Computed values

TiGaB (titanium gallium boride) [#187] / r2SCAN meta-GGA (remark: doubtful: the cell and its end members may not have kept one structure) / ΔE_mix vs. P6/mmm TiB2 and P6/mmm TiGa2: 384.7 meV atom⁻¹
Ca2AlTaO6 (calcium aluminum tantalum oxide) [#148] / MACE-MPA-0+D3(BJ) (machine-learned potential) / formation enthalpy: -3.32 eV atom⁻¹
AlSiCN [#156], under biaxial strain of -1.2% in the (0001) plane / DFT (PBEsol) / static dielectric constant: 9.8
MoGeSi [#65] / PET-OMat-S (machine-learned potential) / frequency of the lowest Γ-point optical mode (negative values denote imaginary frequencies): 159.0 cm^-1
Si2GeSn [P3m1] / r2SCAN meta-GGA / cell parameter a: 4.078 angstrom / lattice parameter c: 13.44 angstrom / volumetric mass density: 4.246 g/cm3 / average nearest-neighbor distance: 2.433 angstrom
Sr2As2O2S3 [C2/m] / r2SCAN meta-GGA (remark: doubtful) / CBM effective mass: 0.40 m0
Ga3InP3Sb [#6], +2.25% [010]/[100] shear strain / HSE06 hybrid DFT / computed bandgap energy: 0.54 eV
LiBaAs (lithium barium arsenide) [#194] / r2SCAN meta-GGA / volumetric mass density: 4.447 g/cm3 / average nearest-neighbor distance: 2.934 angstrom / cell parameter a: 4.621 angstrom / lattice parameter c: 8.852 angstrom / average of the 12 shortest interatomic distances from the Ba site: 3.466 angstrom